ωB97M-V/SMD//B3LYP-D4 with no outer waters and a literature proton hydration energy predicts that the ionization equilibrium [Ga(C2O4)(H2O)4]⁺ ⇌ H⁺ + [Ga(C2O4)(OH)(H2O)3] in aqueous media (ligand, in any protonation state: oxalate) (remark: this method missed its lab check; the method's mean absolute error on like measurements is 4.1 log units) has a pKa at 25 °C of -1.9 and a standard Gibbs energy of reaction at 25 °C of -10.8 kJ/mol. r2SCAN-D4/SMD//B3LYP-D4 with 12 explicit outer waters predicts that the reaction [Ga(H2O)6]³⁺ ⇌ [Ga(OH)(H2O)5]²⁺ + H⁺ in aqueous solution (remark: the same calculation in ωB97M-V/SMD missed its lab check; the method's mean absolute error on like measurements is 2.6 log units; a structure keeps a stray imaginary mode) has a pKa at 25 °C of 0.0. DLPNO-CCSD(T)/CBS//B3LYP-D4 plus ωB97M-V/SMD solvation with no outer waters and a literature proton hydration energy predicts that the deprotonation of [Zr(C2O4)(OH)2(H2O)3] in water to give [Zr(C2O4)(OH)3(H2O)]⁻, H2O and H⁺ (ligand, in any protonation state: oxalate) (remark: the same calculation in ωB97M-V/SMD missed its lab check; the method's mean absolute error on like measurements is 4.4 log units) has a pKa at 25 °C of 3.4. PBE0-D3(BJ)/SMD//B3LYP-D4 with no outer waters and a literature proton hydration energy predicts that the aqueous equilibrium [Pb(NH3)(H2O)5]²⁺ ⇌ [Pb(NH3)(OH)(H2O)2]⁺ + 2 H2O + H⁺ (remark: the same calculation in ωB97M-V/SMD missed its lab check; the method's mean absolute error on like measurements is 4.1 log units) has a pKa at 25 °C of 6.0. r2SCAN-D4/SMD//B3LYP-D4 with no outer waters and a literature proton hydration energy predicts that the aqueous equilibrium [FeCl3(H2O)2]⁻ ⇌ [FeCl3(OH)]²⁻ + H2O + H⁺ (remark: the same calculation in ωB97M-V/SMD missed its lab check; the method's mean absolute error on like measurements is 4.0 log units) has a pKa at 25 °C of 11.0. ωB97M-V/SMD//B3LYP-D4 with no outer waters and a literature proton hydration energy gives the ionization equilibrium [Ru(C2H6O7P2)(H2O)4]⁺ ⇌ H⁺ + [Ru(C2H5O7P2)(H2O)4] in aqueous media (ligand, in any protonation state: 1-hydroxyethane-1,1-diphosphonate) (remark: this method missed its lab check; the method's mean absolute error on like measurements is 4.1 log units) a pKa at 25 °C of -1.0 and a standard Gibbs energy of reaction at 25 °C of -5.9 kJ/mol. PBE0-D3(BJ)/SMD//B3LYP-D4 with no outer waters and a literature proton hydration energy predicts that the reaction [La(H2PO4)(H2O)8]²⁺ ⇌ [La(HPO4)(H2O)8]⁺ + H⁺ in aqueous solution (ligand, in any protonation state: phosphate) (remark: the same calculation in ωB97M-V/SMD missed its lab check; the method's mean absolute error on like measurements is 4.1 log units) has a pKa at 25 °C of 6.2. DLPNO-CCSD(T)/CBS//B3LYP-D4 plus ωB97M-V/SMD solvation with no outer waters and a literature proton hydration energy gives the aqueous equilibrium [WO2(C4H4O6)(OH)]⁻ + H2O ⇌ [WO2(C4H3O6)(OH)(H2O)]²⁻ + H⁺ (ligand, in any protonation state: L-tartrate) (remark: the same calculation in ωB97M-V/SMD missed its lab check; the method's mean absolute error on like measurements is 4.4 log units) a pKa at 25 °C of 4.8. ωB97M-V/SMD//B3LYP-D4 with no outer waters and a literature proton hydration energy predicts that the aqueous equilibrium C2H10N2²⁺ ⇌ C2H9N2⁺ + H⁺ (ligand, in any protonation state: ethylenediamine) (remark: this method missed its lab check; the method's mean absolute error on like measurements is 3.0 log units) has a pKa at 25 °C of 2.6 and a standard Gibbs energy of reaction at 25 °C of 14.9 kJ/mol. DLPNO-CCSD(T)/CBS//B3LYP-D4 plus ωB97M-V/SMD solvation with no outer waters and a literature proton hydration energy predicts that the reaction [In(C3H4N2)(H2O)5]³⁺ ⇌ [In(C3H4N2)(OH)(H2O)4]²⁺ + H⁺ in aqueous solution (ligand, in any protonation state: imidazole) (remark: the same calculation in ωB97M-V/SMD missed its lab check; the method's mean absolute error on like measurements is 4.4 log units) has a pKa at 25 °C of 0.6. DLPNO-CCSD(T)/CBS//B3LYP-D4 plus ωB97M-V/SMD solvation with no outer waters and a literature proton hydration energy predicts that the reaction [Al(C2H3O2)(H2O)5]²⁺ ⇌ [Al(C2H3O2)(OH)(H2O)4]⁺ + H⁺ in aqueous solution (ligand, in any protonation state: acetate) (remark: the same calculation in ωB97M-V/SMD missed its lab check; the method's mean absolute error on like measurements is 4.4 log units) has a pKa at 25 °C of 1.7. r2SCAN-D4/SMD//B3LYP-D4 with 12 explicit outer waters predicts that the aqueous equilibrium [Cr(NH3)(H2O)5]³⁺ ⇌ [Cr(NH3)(OH)(H2O)4]²⁺ + H⁺ (remark: the same calculation in ωB97M-V/SMD missed its lab check; the method's mean absolute error on like measurements is 2.6 log units) has a pKa at 25 °C of 0.5. r2SCAN-D4/SMD//B3LYP-D4 with 12 explicit outer waters gives the deprotonation of [SbF(OH)2(H2O)] to [SbF(OH)3]⁻ and H⁺ in aqueous solution (remark: the same calculation in ωB97M-V/SMD missed its lab check; the method's mean absolute error on like measurements is 2.6 log units) a pKa at 25 °C of 5.4. LC-ωPBE-D3(BJ)/SMD//B3LYP-D4 with no outer waters and a literature proton hydration energy gives the reaction [Cr(C2H3N3)(H2O)5]³⁺ ⇌ [Cr(C2H3N3)(OH)(H2O)4]²⁺ + H⁺ in aqueous solution (ligand, in any protonation state: 1,2,4-triazole) (remark: the same calculation in ωB97M-V/SMD missed its lab check; the method's mean absolute error on like measurements is 4.1 log units) a pKa at 25 °C of -1.9. ωB97M-V/SMD//B3LYP-D4 with 12 explicit outer waters predicts that the reaction [Ge(C6H4O2)(OH)3]⁻ + H2O ⇌ [Ge(C6H4O2)(OH)4]²⁻ + H⁺ in aqueous solution (ligand, in any protonation state: catecholate) (remark: this method missed its lab check; the method's mean absolute error on like measurements is 1.6 log units) has a pKa at 25 °C of 7.0 and a standard Gibbs energy of reaction at 25 °C of 40.0 kJ/mol. LC-ωPBE-D3(BJ)/SMD//B3LYP-D4 with no outer waters and a literature proton hydration energy predicts that the formation of neutral [Pb(HO2)(OH)(H2O)2] plus H2O and H⁺ from the [Pb(HO2)(H2O)4]⁺ cation in water (ligand, in any protonation state: peroxide) (remark: the same calculation in ωB97M-V/SMD missed its lab check; the method's mean absolute error on like measurements is 4.1 log units) has a pKa at 25 °C of 8.2. r2SCAN-D4/SMD//B3LYP-D4 with no outer waters and a literature proton hydration energy gives the deprotonation of [VOF(OH)2] to [VO2F(OH)]⁻ and H⁺ in aqueous solution (remark: the same calculation in ωB97M-V/SMD missed its lab check; the method's mean absolute error on like measurements is 4.0 log units) a pKa at 25 °C of -0.3. PBE0-D3(BJ)/SMD//B3LYP-D4 with 12 explicit outer waters gives the ionization equilibrium [MnF3(H2O)3]⁻ ⇌ H⁺ + [MnF3(OH)(H2O)2]²⁻ in water (remark: the same calculation in ωB97M-V/SMD missed its lab check; the method's mean absolute error on like measurements is 2.2 log units) a pKa at 25 °C of 10.9. ωB97M-V/SMD//B3LYP-D4 with no outer waters and a literature proton hydration energy predicts that the aqueous equilibrium [MoO2(H3SiO4)2(H2O)2] ⇌ [MoO2(H3SiO4)2(OH)]⁻ + H2O + H⁺ (ligand, in any protonation state: silicate) (remark: this method missed its lab check; the method's mean absolute error on like measurements is 4.1 log units) has a pKa at 25 °C of 1.7 and a standard Gibbs energy of reaction at 25 °C of 9.7 kJ/mol. ωB97M-V/SMD//B3LYP-D4 with no outer waters and a literature proton hydration energy gives the reaction [MoOF(OH)3]⁻ + H2O ⇌ [MoOF(OH)4]²⁻ + H⁺ in aqueous solution (remark: this method missed its lab check; the method's mean absolute error on like measurements is 4.1 log units) a pKa at 25 °C of 17.2 and a standard Gibbs energy of reaction at 25 °C of 97.9 kJ/mol. ωB97M-V/SMD//B3LYP-D4 with no outer waters and a literature proton hydration energy predicts that the aqueous equilibrium [Ni(OH)3(H2O)3]⁻ ⇌ [Ni(OH)4]²⁻ + 2 H2O + H⁺ (remark: this method missed its lab check; the method's mean absolute error on like measurements is 4.1 log units) has a pKa at 25 °C of 12.8 and a standard Gibbs energy of reaction at 25 °C of 73.1 kJ/mol. DLPNO-CCSD(T)/CBS//B3LYP-D4 plus ωB97M-V/SMD solvation with no outer waters and a literature proton hydration energy gives the ionization equilibrium [BF2(OH)2]⁻ ⇌ H⁺ + [BOF2(OH)]²⁻ in water (remark: the same calculation in ωB97M-V/SMD missed its lab check; the method's mean absolute error on like measurements is 4.4 log units) a pKa at 25 °C of 30.7. PBE0-D3(BJ)/SMD//B3LYP-D4 with 12 explicit outer waters predicts that the reaction [Ga(NH3)(H2O)5]³⁺ ⇌ [Ga(NH3)(OH)(H2O)4]²⁺ + H⁺ in aqueous solution (remark: the same calculation in ωB97M-V/SMD missed its lab check; the method's mean absolute error on like measurements is 2.2 log units) has a pKa at 25 °C of 2.3. DLPNO-CCSD(T)/CBS//B3LYP-D4 plus ωB97M-V/SMD solvation with no outer waters and a literature proton hydration energy predicts that the deprotonation of [ZnCl2(H2O)2] to [ZnCl2(OH)(H2O)]⁻ and H⁺ in aqueous solution (remark: the same calculation in ωB97M-V/SMD missed its lab check; the method's mean absolute error on like measurements is 4.4 log units) has a pKa at 25 °C of 9.3. PBE0-D3(BJ)/SMD//B3LYP-D4 with no outer waters and a literature proton hydration energy gives the reaction [Ga(C2H4NO2)(H2O)4]²⁺ ⇌ [Ga(C2H4NO2)(OH)(H2O)3]⁺ + H⁺ in aqueous solution (ligand, in any protonation state: glycinate) (remark: the same calculation in ωB97M-V/SMD missed its lab check; the method's mean absolute error on like measurements is 4.1 log units) a pKa at 25 °C of -0.3. r2SCAN-D4/SMD//B3LYP-D4 with no outer waters and a literature proton hydration energy predicts that the reaction [Cd(C3H4N2)(H2O)5]²⁺ ⇌ [Cd(C3H4N2)(OH)(H2O)4]⁺ + H⁺ in aqueous solution (ligand, in any protonation state: imidazole) (remark: the same calculation in ωB97M-V/SMD missed its lab check; the method's mean absolute error on like measurements is 4.0 log units) has a pKa at 25 °C of 10.8. r2SCAN-D4/SMD//B3LYP-D4 with 12 explicit outer waters predicts that the formation of neutral [Sn(HPO4)(H2O)3] plus H2O and H⁺ from the [Sn(H2PO4)(H2O)4]⁺ cation in water (ligand, in any protonation state: phosphate) (remark: the same calculation in ωB97M-V/SMD missed its lab check; the method's mean absolute error on like measurements is 2.6 log units) has a pKa at 25 °C of -0.5. ωB97M-V/SMD//B3LYP-D4 with 12 explicit outer waters gives the aqueous equilibrium [Ru(C6H5O7)(H2O)3] ⇌ [Ru(C6H5O7)(OH)(H2O)2]⁻ + H⁺ (ligand, in any protonation state: citrate) (remark: this method missed its lab check; the method's mean absolute error on like measurements is 1.6 log units) a pKa at 25 °C of 5.2 and a standard Gibbs energy of reaction at 25 °C of 29.6 kJ/mol. r2SCAN-D4/SMD//B3LYP-D4 with no outer waters and a literature proton hydration energy predicts that the acid dissociation N2H5⁺ ⇌ N2H4 + H⁺ in water (ligand, in any protonation state: hydrazine) (remark: the same calculation in ωB97M-V/SMD missed its lab check; the method's mean absolute error on like measurements is 3.4 log units) has a pKa at 25 °C of 7.9. r2SCAN-D4/SMD//B3LYP-D4 with 12 explicit outer waters gives the reaction [Sn(C2H3N3)(H2O)3]²⁺ ⇌ [Sn(C2H3N3)(OH)(H2O)2]⁺ + H⁺ in aqueous solution (ligand, in any protonation state: 1,2,4-triazole) (remark: the same calculation in ωB97M-V/SMD missed its lab check; the method's mean absolute error on like measurements is 2.6 log units) a pKa at 25 °C of 0.6. LC-ωPBE-D3(BJ)/SMD//B3LYP-D4 with no outer waters and a literature proton hydration energy gives the aqueous equilibrium [Al(C2H7O7P2)(H2O)4]²⁺ + H2O ⇌ [Al(C2H6O7P2)(H2O)5]⁺ + H⁺ (ligand, in any protonation state: 1-hydroxyethane-1,1-diphosphonate) (remark: the same calculation in ωB97M-V/SMD missed its lab check; the method's mean absolute error on like measurements is 4.1 log units) a pKa at 25 °C of -1.6. DLPNO-CCSD(T)/CBS//B3LYP-D4 plus ωB97M-V/SMD solvation with no outer waters and a literature proton hydration energy predicts that C2H4O3(aq) ⇌ H⁺(aq) + C2H3O3⁻(aq) (ligand, in any protonation state: glycolate) (remark: the same calculation in ωB97M-V/SMD missed its lab check; the method's mean absolute error on like measurements is 3.2 log units) has a pKa at 25 °C of 5.9.